Calculated properties

| Compound | Space group | Case | Method | ΔE$_{sub}$ [eV] |
|---|---|---|---|---|
| half-Heusler VRuSb | F-43m | Os substituting for Ru, 1 in 8 | r2SCAN | 0.41 |